DFT results

Cu₇Nb (Fm3̄m, cubic); r2SCAN meta-GGA; density 8.83 g/cm³; energy above competing phases 242 meV/atom; cohesive energy 3.98 eV/atom; states at Fermi level 0.38 per eV per atom
NiHgO₂ (R3̄m, rhombohedral); r2SCAN+U; density 9.34 g/cm³; energy above competing phases 12 meV/atom